Calculated properties

formula; space group; method; cell volume per atom [Å3/atom]
Ba3ZnAs2O; P4/mmm; DFT (LDA); 31.2